Calculated properties

1. Cr₂GaC MAX phase (P6₃/mmc), Re_{Ga}, 1 in 8: DFT-r2SCAN (remark: doubtful: the cells may be in different spin or electronic states, so their differences needn't come from the stated change) mean distance from the doped site to its 12 nearest neighbours 2.795 Å
2. monoclinic ordered In₀.₄Al₀.₆P (C2), (100)-oriented surface, 8.9 Å film: DFT-HSE06 electron affinity 3.5 eV